Simulation summary

LAK on r2SCAN geometries predicts that an O atom (bonded to 3 In and 1 Zn at 1.99 to 2.34 Å) in amorphous InGaZnO_x (In/Ga/Zn molar ratio 5/1/3) (quenched structure 4, no defects) (remark: such values missed their lab check; a learned potential made the glass) has a ¹⁷O QCC (C_Q) of -1.70 MHz.